{"compound": "Ca3 Pd1 Pt2 Sr1", "space_group": "R-3m", "system": "R-3m-ordered, unlike-pair fraction 50%", "method": "r2SCAN+SOC", "near-Fermi-level density of states (DOS, window half-width ≈ 0.4 eV) [states/eV per atom]": 0.305}
{"compound": "TaNb2Co8Al", "space_group": "R3m", "system": "spins ferromagnetic", "method": "PBEsol", "near-Fermi-level density of states (DOS, window half-width ≈ 0.4 eV) [states/eV per atom]": 1.332, "spin polarization ratio near the Fermi energy [%]": -0.63, "highest spin magnetic moment among all atomic sites [Bohr magnetons]": 0.020}
{"compound": "C2 P2 Ti3 V1", "space_group": "P-3m1", "system": "+2.4% axial strain in the [0001] direction", "method": "r2SCAN-L", "near-Fermi-level density of states (DOS, window half-width ≈ 0.4 eV) [states/eV per atom]": 0.467}
{"compound": "Mo7Co6", "space_group": "R-3m", "system": "+3% uniaxial strain along [1-100]", "method": "PBEsol", "near-Fermi-level density of states (DOS, window half-width ≈ 0.4 eV) [states/eV per atom]": 1.054, "energy relative to the unstrained structure [meV atom⁻¹]": 10.85, "longitudinal stress in uniaxial tension (+) or compression (−) [GPa]": 9.222}
{"compound": "Hg5 Mg2 Se7", "space_group": "R-3m", "method": "MGGAC", "near-Fermi-level density of states (DOS, window half-width ≈ 0.4 eV) [states/eV per atom]": 0.300}
{"compound": "Al1 Ce1 Ga3 Ni1", "space_group": "Cmcm", "system": "in the unit cell of CeNiAlSi3", "method": "r2SCAN", "near-Fermi-level density of states (DOS, window half-width ≈ 0.4 eV) [states/eV per atom]": 1.101}
{"compound": "Ge4 Nd1 Rh6", "space_group": "P-6m2", "system": "at 4 GPa", "method": "PBEsol", "near-Fermi-level density of states (DOS, window half-width ≈ 0.4 eV) [states/eV per atom]": 0.408}
{"compound": "Hg5 S1 Se4 Sn1 Te1", "space_group": "Cm", "method": "PBEsol", "near-Fermi-level density of states (DOS, window half-width ≈ 0.4 eV) [states/eV per atom]": 0.281}
{"compound": "Hg3 La3 Sb4", "space_group": "I-43d", "method": "WC", "near-Fermi-level density of states (DOS, window half-width ≈ 0.4 eV) [states/eV per atom]": 0.546}
{"compound": "Au5 Co4", "space_group": "I4/mmm", "system": "ferromagnetically ordered", "method": "LDA", "near-Fermi-level density of states (DOS, window half-width ≈ 0.4 eV) [states/eV per atom]": 1.115, "spin polarization ratio near the Fermi energy [%]": -72.98, "highest spin magnetic moment among all atomic sites [Bohr magnetons]": 1.749}
{"compound": "Ag1 Au5 In4 Sb4", "space_group": "P-1", "system": "(100)-plane biaxial strain: +1.5%", "method": "vdW-DF", "near-Fermi-level density of states (DOS, window half-width ≈ 0.4 eV) [states/eV per atom]": 0.385}
{"compound": "Al1 Fe5 Ni6", "space_group": "Immm", "method": "BLYP", "near-Fermi-level density of states (DOS, window half-width ≈ 0.4 eV) [states/eV per atom]": 0.804, "spin polarization ratio near the Fermi energy [%]": -35.46, "highest spin magnetic moment among all atomic sites [Bohr magnetons]": 2.575}
{"compound": "delta3-molybdenum mononitride", "method": "LDA", "near-Fermi-level density of states (DOS, window half-width ≈ 0.4 eV) [states/eV per atom]": 0.402}
{"compound": "Ga1 Ni9 Sc2", "space_group": "P4/mmm", "system": "(001)-plane biaxial strain: -2.4%", "method": "LDA", "near-Fermi-level density of states (DOS, window half-width ≈ 0.4 eV) [states/eV per atom]": 0.999, "spin polarization ratio near the Fermi energy [%]": -5.13, "highest spin magnetic moment among all atomic sites [Bohr magnetons]": 0.099}
{"compound": "C1 Fe2 Ni1 Zn1", "space_group": "P4/mmm", "system": "all spins aligned parallel", "method": "PBEsol", "near-Fermi-level density of states (DOS, window half-width ≈ 0.4 eV) [states/eV per atom]": 0.837, "spin polarization ratio near the Fermi energy [%]": -41.88, "highest spin magnetic moment among all atomic sites [Bohr magnetons]": 1.348}
{"compound": "Al3 Mn1 Ni2", "space_group": "P4/mmm", "method": "TASK", "near-Fermi-level density of states (DOS, window half-width ≈ 0.4 eV) [states/eV per atom]": 0.403, "highest spin magnetic moment among all atomic sites [Bohr magnetons]": 3.429}
{"compound": "Co1 Ga8 Ni3 Sc4", "space_group": "Cm", "method": "HSEsol", "near-Fermi-level density of states (DOS, window half-width ≈ 0.4 eV) [states/eV per atom]": 0.386}
{"compound": "Nb3Ru5Ni4", "space_group": "Pmmm", "method": "PBEsol", "near-Fermi-level density of states (DOS, window half-width ≈ 0.4 eV) [states/eV per atom]": 0.838}
{"compound": "Co1 Fe5 Pt6", "space_group": "Cmmm", "method": "PBEsol", "near-Fermi-level density of states (DOS, window half-width ≈ 0.4 eV) [states/eV per atom]": 0.784, "spin polarization ratio near the Fermi energy [%]": -41.00, "highest spin magnetic moment among all atomic sites [Bohr magnetons]": 3.008}
{"compound": "Nb15 Ti1", "space_group": "Pm-3m", "system": "(110)-plane biaxial strain: +2.4%", "method": "HISS", "near-Fermi-level density of states (DOS, window half-width ≈ 0.4 eV) [states/eV per atom]": 1.097, "energy relative to the unstrained structure [meV atom⁻¹]": 1.407, "average in-plane stress (tensile positive) [GPa]": 0.479}
{"compound": "Ca2 Co1 Pt3", "space_group": "C2/m", "method": "r2SCAN", "near-Fermi-level density of states (DOS, window half-width ≈ 0.4 eV) [states/eV per atom]": 0.529, "VRH shear modulus G [GPa]": 56.66, "E_VRH [GPa]": 148.0, "highest spin magnetic moment among all atomic sites [Bohr magnetons]": 1.954, "Poisson's ratio (Voigt–Reuss–Hill average)": 0.306, "vL (polycrystal) [km s⁻¹]": 4.265}
{"compound": "Nb1 S1 Te1", "space_group": "F-43m", "system": "in the unit cell of PtSTe", "method": "PBEsol", "near-Fermi-level density of states (DOS, window half-width ≈ 0.4 eV) [states/eV per atom]": 0.677, "stiffness matrix element C11 [GPa]": 14.90, "stiffness matrix element C12 [GPa]": 48.61, "stiffness matrix element C44 [GPa]": -14.51}
{"compound": "Hf3TaS2Te5Se", "space_group": "Pm", "system": "-3% biaxial strain in the (010) plane", "method": "r2SCAN+D3(BJ)", "near-Fermi-level density of states (DOS, window half-width ≈ 0.4 eV) [states/eV per atom]": 0.355, "energy relative to the unstrained structure [meV atom⁻¹]": 11.84, "average in-plane stress (tensile positive) [GPa]": -2.457}
{"compound": "Co1 Pt1 Se4", "space_group": "P2/m", "method": "r2SCAN+rVV10", "near-Fermi-level density of states (DOS, window half-width ≈ 0.4 eV) [states/eV per atom]": 0.348}